DFT results

Q: What does HSE give for a (11-20) film of HfZrBiSb (about 10 Å thick, with As for the outermost Bi)?
A: The density of states within about 0.2 eV of the Fermi energy is 0.557 states/eV per atom.

Q: What does r²SCAN give for the (100) surface of Ta7Nb (I4/mmm) (11.6 Å film)?
A: The density of states within about 0.2 eV of the Fermi energy is 1.287 states/eV per atom.

Task: estimate the HSE result for a Fe₂Pd₆Cu(100) slab (#69) (5.8 Å film).
Answer: density of states within about 0.2 eV of the Fermi energy 0.339 states/eV per atom and largest atomic spin magnetic moment 3.824 μ_B

Q: What does HSE give for a (11-20) film of NbInS₂ (about 8 Å thick, with Sb for the outermost Nb)?
A: The density of states within about 0.2 eV of the Fermi energy is 0.066 states/eV per atom.